DFT results

TaW4N5 (P-6m2), neutral N vacancy (site 3 of 3), 40-atom supercell, referenced to the pure elements by DFT (PBEsol) (remark: doubtful) -> formation energy E_f 0.09 eV
Fe6Co2PdNi3 (P2/m), neutral Ni antisite on the Fe site (next to 2 Co, 4 Fe, 5 Ni and 1 Pd), 24-atom supercell, referenced to the pure elements by DFT (r2SCAN) (remark: doubtful: it includes the strain energy of another functional's geometry) -> formation energy E_f -0.14 eV
BaMgZn2Al2 (P-3m1), neutral Al vacancy, 24-atom supercell, referenced to the pure elements by DFT (r2SCAN) (remark: doubtful) -> formation energy E_f 0.74 eV
ZrIr2Pd (P4/mmm), neutral Ir antisite on the Zr site, 32-atom supercell, referenced to the pure elements by DFT (r2SCAN) -> formation energy E_f 4.61 eV
Mo3Rh5 (Amm2), neutral Rh vacancy (site 3 of 3), supercell size: 32 atoms, chemical potential limit: Rh-rich by DFT (PBEsol) -> formation energy E_f 3.22 eV
Ti4SnSiN2 (P-6m2), neutral Sn antisite on the Ti site (site 2 of 2), 32-atom supercell, referenced to the pure elements by DFT (r2SCAN) -> formation energy E_f 5.69 eV
Mg3Y3Rh2Zn (P31m), neutral Mg vacancy, 27-atom supercell, referenced to the pure elements by DFT (PBEsol) -> formation energy E_f 0.48 eV
Y2MnZrS6 (R3), neutral S vacancy (site 2 of 2), 30-atom supercell, referenced to the pure elements by DFT (PBEsol) -> formation energy E_f 3.66 eV
NbWS2Se2 (P3m1), neutral Nb vacancy (next to 6 Se), 48-atom supercell, referenced to the pure elements by r²SCAN+rVV10 -> formation energy E_f 4.16 eV
Ti6N2O (P-31m), neutral Ti interstitial, 27-atom supercell, referenced to the pure elements by DFT-LDA (remark: doubtful: it includes the strain energy of another functional's geometry) -> formation energy E_f 3.90 eV
Ag2HgSnS3Te (Cm), neutral Te vacancy, 32-atom supercell, referenced to the pure elements by SCAN (remark: doubtful: it includes the strain energy of another functional's geometry) -> formation energy E_f 0.91 eV
InGaSSe (R3m), neutral In antisite on the Se site (next to 3 In), 32-atom supercell, referenced to the pure elements by GAM (remark: doubtful: it includes the strain energy of another functional's geometry) -> formation energy E_f 2.50 eV
Sc2FePt (Fm-3m), neutral Pt-on-Fe antisite, 32-atom cell, from the pure elements by DFT (r2SCAN) (remark: doubtful: the cells may be in different spin or electronic states, so their differences needn't come from the stated change) -> formation energy E_f -3.99 eV
HfVMo14 (Cmmm), neutral Mo vacancy (site 6 of 6), 32-atom supercell, referenced to the pure elements by r²SCAN+D3(BJ)-ATM -> formation energy E_f 3.37 eV
Ti5NbIr6 (Immm), neutral Ir vacancy (next to 5 Ir, 2 Nb and 6 Ti), 24-atom supercell, referenced to the pure elements by hybrid DFT (HSE06) (remark: doubtful: it includes the strain energy of another functional's geometry) -> formation energy E_f 3.75 eV
BaMg2AgIn (I4mm), neutral O interstitial, 45-atom supercell, referenced to the pure elements by hybrid DFT (HSE06) (remark: doubtful: it includes the strain energy of another functional's geometry) -> formation energy E_f -3.33 eV
YAlCO (P6_3mc), neutral C vacancy, 32-atom supercell, referenced to the pure elements by r²SCAN+D3(BJ)-ATM -> formation energy E_f 2.96 eV
Cu2ZnGeS2Te2 (Fmm2), neutral Ge vacancy, 32-atom cell, from the pure elements by DFT (PBEsol) -> formation energy E_f 1.27 eV
VMoMn4 (F-43m), neutral vanadium vacancy, 24-atom supercell, referenced to the pure elements by r²SCAN+rVV10 (remark: doubtful: it includes the strain energy of another functional's geometry) -> formation energy E_f 3.60 eV
MoPd12 (Im-3), neutral Mo antisite on the Pd site, supercell size: 26 atoms, chemical potential limit: Pd-rich by PET-MAD-S 1.6 (machine-learned potential) -> formation energy E_f 0.51 eV
WMo2Al (P4_2/mmc), neutral Mo antisite on the Al site, 32-atom supercell, referenced to the pure elements by DFT (PBEsol) -> formation energy E_f 1.70 eV
RbMg4Bi3 (P4/mmm), neutral Mg interstitial, 32-atom supercell, referenced to the pure elements by DFT (PBEsol) (remark: doubtful) -> formation energy E_f 0.73 eV
BeCdSe2 (P-4m2), neutral Se vacancy, 32-atom cell, from the pure elements by r²SCAN+rVV10 -> formation energy E_f 2.68 eV
Ag2CuSn (P4/mmm), neutral Cu vacancy, 32-atom supercell, referenced to the pure elements by TM (remark: doubtful: it includes the strain energy of another functional's geometry) -> formation energy E_f 0.43 eV
BaBiSe3 (P-1), neutral Se vacancy (4-fold site), 30-atom supercell, referenced to the pure elements by hybrid DFT (HSE06) (remark: doubtful: it includes the strain energy of another functional's geometry) -> formation energy E_f 0.59 eV
Mn10Ge3Si3 (P-62m), neutral Mn vacancy (next to 3 Ge, 2 Mn and 3 Si), 32-atom cell, from the pure elements by DFT (r2SCAN) -> formation energy E_f 1.19 eV
Ag3GeS4 (Pmn2_1), neutral S vacancy (site 2 of 3), 32-atom supercell, referenced to the pure elements by MACE-MPA-0 (machine-learned potential) -> formation energy E_f 0.30 eV
AlBN2 (P-4m2), neutral N vacancy (next to 4 Al), 32-atom supercell, referenced to the pure elements by LAK (remark: doubtful: it includes the strain energy of another functional's geometry) -> formation energy E_f 5.50 eV
Na2BiInSe4 (P2/m), neutral Na-on-In antisite, 32-atom cell, from the pure elements by vdW-DF2 (remark: doubtful: it includes the strain energy of another functional's geometry) -> formation energy E_f 0.29 eV
Ba2ZrSnO6 (P4/mmm), neutral Sn interstitial, 30-atom supercell, referenced to the pure elements by MACE-MPA-0 (machine-learned potential) -> formation energy E_f 8.03 eV
Ti2MnPt2PdAl2 (P-4m2), neutral Pt vacancy (next to 4 Al, 4 Pd and 4 Ti), 32-atom supercell, referenced to the pure elements by hybrid DFT (HSE06) (remark: doubtful: it includes the strain energy of another functional's geometry) -> formation energy E_f 2.44 eV
LaNi2Si2 (P4/nmm), neutral La vacancy, 30-atom supercell, referenced to the pure elements by hybrid DFT (HSE06) (remark: doubtful: it includes the strain energy of another functional's geometry) -> formation energy E_f 4.92 eV